DFT results

- Cs2GeO3 [C2/m]: r2SCAN, of the electrons alone, at long wavelengths refractive index anisotropy (Δn) 0.068, n 1.698
- PtMgAs [F-43m]: r2SCAN density 8.78 g/cm3, ΔE vs. competing phases 95 meV/atom, crystal binding energy relative to isolated atoms 4.09 eV atom⁻¹, D(EF) 0.42 per eV per atom
- InAuLiNa [F-43m]: r2SCAN magnetic moment 0.00 Bohr magnetons per atom
- Fe3Se2S4 [P21/c]: HSE06 computed Eg 1.99 eV
- LiInBi2 [P4/mmm]: r2SCAN+rVV10 E_form -0.14 eV atom⁻¹
- VO2F [Cc]: HSE06 computed Eg 3.31 eV
- Ru3Sc3SiAs2 [P-62m]: r2SCAN density 7.18 g/cm3, ΔE vs. competing phases -98 meV/atom, crystal binding energy relative to isolated atoms 5.74 eV atom⁻¹, D(EF) 0.26 per eV per atom
- SnHgK2Te4 [I-42m]: HSE06 magnetic moment 0.00 Bohr magnetons per atom